unpassivated clean InAs(110) surface, neutral Ga atom on In's site, surface cell area 1.57 nm² by r2SCAN+rVV10 -> average Ga–host bond length in the topmost atomic layer 2.44 Å, mean Ga–host bond length d_avg at a site in the second atomic layer 2.49 Å, average bond length between Ga in the third atomic layer and its host neighbors 2.49 Å, average gallium–host bond distance in the fourth atomic layer 2.49 Å, mean distance from gallium in the sixth atomic layer to its bonded host neighbours 2.49 Å